Calculated properties

[r2SCAN] amorphous InGaZnO4 of low density (5.53 g/cm³), Ga atom (bonded to 4 O; 2.96 Å from the defect) at an O vacancy (charge +2; the missing O was bonded to 2 In, 1 Ga and 1 Zn; nearest metals Zn at 2.2 Å, In at 2.5 Å, In at 2.6 Å, Ga at 3.0 Å and Ga at 3.3 Å) (remark: such values missed their lab check; a learned potential made the glass; includes a lasting rearrangement of the glass; the sign means little, as η is near 1): ⁷¹Ga quadrupole coupling constant (C_Q) = 12.7 MHz, electric field gradient asymmetry parameter = 0.92
[PBE0-D3(BJ)//ωB97X-D3(BJ)] gaseous Mg(EtCp), name: (ethylcyclopentadienyl)magnesium (remark: not checked against measurements): vertical ionization energy = 6.68 eV, adiabatic IP = 6.44 eV, vertical electron affinity = 0.68 eV, EA_ad = 0.96 eV, vertical photodetachment energy of the anion = 1.24 eV